With DFT (r2SCAN), we obtain for polar orthorhombic (Pca21) HfO2 with La on 12.5% of the cation sites and compensating vacancies on 3.12% of the O sites (stress-free, one quasi-random Hf28La4O62 cell, single domain, axis 1 the long one and 3 along the polarization as counted from fluorite) (remark: not checked against measurements) an elastic tensor component C44 of 72 GPa, an elastic tensor component C55 of 50 GPa and an elastic tensor component C66 of 84 GPa.
With harmonic transition-state theory on rev-vdW-DF2, we obtain for the surface reaction chd(ads) → cyclo[CH₂CHCHCHCHCH](ads) + H(ads) on Ru(0001) (chd: 1,3-cyclohexadiene) (remark: this method missed its lab check on barriers) a lg(k_fwd/s⁻¹) at 200 °C of 13.0, a lg(k_fwd/s⁻¹) at 300 °C of 13.1, a lg(k_fwd/s⁻¹) at 400 °C of 13.1, a log10 of the reverse rate coefficient in s⁻¹ per surface site at 300 °C, for unit coverages of the reacting species of 5.3 and a log₁₀ of the surface reaction probability per collision from the gas phase at 300 °C of 0.0.
With r2SCAN+rVV10, we obtain for a full inhibitor layer of 1,3-diisopropylimidazol-2-ylidene (bound by IiPr → IiPr*) on clean (111) facet of Cu (1.48 nm² slab cell, inhibitor loading 1.3 molecules/nm²) an electron work function of 2.71 eV.
With HSE06-D3(BJ)//r2SCAN+rVV10, we obtain for the etch step (*Si)(*SiH)2SiBr + HF(g) → (*Si)(*SiH)SiBrF + *SiH2 (HF breaking the Si-Si chain bond) on Si(110), with one H on each top Si atom (1.25 nm² cell) (remark: r2SCAN+rVV10 missed its lab check on barriers) an activation energy from the adsorbed state of 2.43 eV, an E_TS (relative to separated reactants) of 2.21 eV and a back-reaction barrier of 1.72 eV.